DFT results

Formula	Symmetry	System	Theory	Remark	Result	lab value
rh-In2O3	-	-3% strain applied along the [1-100] axis	DFT (PBEsol)	-	CBM effective mass 0.16 m0	unstrained In2O3 (Ia-3): electron mass 0.3 m_e (density-of-states)
tetragonal Mg2SnCdTe4	I-4, no. 82	-	AM05	doubtful	CBM effective mass 0.33 m0	-
InAl4AsPSb3	P1	P1 order with 60% unlike pairs	MS1	-	ΔE relative to the Cm configuration 0.518 meV per atom	-
tetragonal Sn3Cu3Ag	I4mm, no. 107	-	MS-PBEl	-	N(E) within ~0.2 eV of EF 0.375 states/eV per atom	-